## Fe2Si (Pnma)
r²SCAN + SOC results
magneto-crystalline anisotropy energy density K_MCA: 0.68 MJ/m³
magneto-crystalline anisotropy energy E_MCA: 0.073 meV per magnetic atom
anisotropy field Ba: 1.1 T
dimensionless magnetic hardness (κ): 0.60
upper bound on (BH)_max: 469 kJ/m³

## PdVO4 (I4_1md, #109)
r2SCAN results
root-mean-square displacement of palladium along the c axis at 298 K: 0.049 Å
rms displacement of Pd perpendicular to c at 298 K: 0.051 Å
root-mean-square displacement of vanadium along the c axis at 298 K: 0.062 Å
rms displacement of V perpendicular to c at 298 K: 0.090 Å
root-mean-square displacement of oxygen along the c axis at 298 K: 0.064 Å
rms displacement of O perpendicular to c at 298 K: 0.076 Å

## MnGeO2Br (P2_1/m, #11)
r²SCAN+U+rVV10 shifted to the HSE06 gap results
α_dir(589 nm): 25 per μm

## SrV6O11 (P21/m)
r²SCAN+U results
formation energy from the elements: -2.64 eV per atom

## HfTi2Ir2In3 (Amm2, #38), 193Ir Mössbauer spectrum
r2SCAN results
quadrupole splitting ΔEQ of Ir: 2.38 mm/s
principal component of the electric field gradient at the iridium site: 15.2 ×10²¹ V/m²
asymmetry parameter η of the Ir EFG tensor: 0.34

## Sr2IrAuN (P4/mmm, #123)
r2SCAN results
abs(CQ) for Ir: 1127 MHz
highest ν_NQR(Ir): 564 MHz
principal component of the electric field gradient at the gold site: -5.90 ×10²¹ V/m²
asymmetry parameter η of the Au EFG tensor: 0.00
abs(CQ) for Au: 78.0 MHz
highest ν_NQR(Au): 39.0 MHz

## L11 PtCu (R-3m, #166), neutral vacancy on the Pt sublattice, Pt-rich
r2SCAN results
remark: ends as Cu on Pt's site beside a vacancy of Cu
total moment difference (final − initial): 0.0 μ_B

## La6RuIr2Cl3 (C2/m, #12)
r²SCAN+rVV10 results
principal component of the electric field gradient at the iridium site: -22.0 ×10²¹ V/m²
asymmetry parameter η of the Ir EFG tensor: 0.06

## MgIn2IrO6 (R3, #146)
r2SCAN results
bandgap calculated with spin–orbit coupling (SOC): 0.51 eV

## α-Ga2O3(0001)/Er5Ga3 interface
r2SCAN results
energy per unit interface area: -3.89 J/m2

## Fe14CoRu (Cmmm, #65)
r²SCAN + SOC results
μ_orb of Ru (spins ∥ a): -0.006 μ_B
orbital moment μL of Ru for b-axis magnetisation: -0.005 μ_B

## Mn4SnTe8 (R-3m)
r²SCAN + SOC results
magneto-crystalline anisotropy energy density K_MCA: -0.24 MJ/m³
magneto-crystalline anisotropy energy E_MCA: -0.14 meV per magnetic atom